Simulation summary

HSE06-D3(BJ)//r2SCAN+rVV10 gives the reaction Ru(PhEt)(Et-chd) → Ru(PhEt)* + Et-chd (Ru(PhEt)(Et-chd) = (1-ethyl-1,4-cyclohexadiene)(ethylbenzene)ruthenium) at a full inhibitor layer of (dimethylamino)trimethylsilane (bound by SiMe3(NMe2) + H* → SiC3H9* + C2H7N; 2.8 per nm²) on amorphous SiO2 with 4.1 OH/nm² (1.45 nm² cell) (remark: not checked against measurements; a higher saddle may lie on the way; from a constrained structure, not a true saddle; one patch of a glass that a learned potential made; the constraint may raise the top; the slab has a lower form; the top is only rough) a transition-state energy (relative to the separated reactants) of 3.33 eV and a shift of the transition-state energy by the inhibitor (inhibited less uninhibited surface, each at its best site) of 2.97 eV. r2SCAN+rVV10 gives the reaction SiH3(NiPr2) → SiH2(NiPr2)* + H* (SiH3(NiPr2) = (diisopropylamino)silane) at a full inhibitor layer of butanethiol (bound by BuSH → C4H9* + S* + ½ H2; 2.7 per nm²), less one molecule per cell, on bare tungsten(110) (1.48 nm² cell) (remark: not checked against measurements; from a constrained structure, not a true saddle) a transition-state energy (relative to the separated reactants) of -3.04 eV and an activation barrier (from the adsorbed state) of 0.12 eV.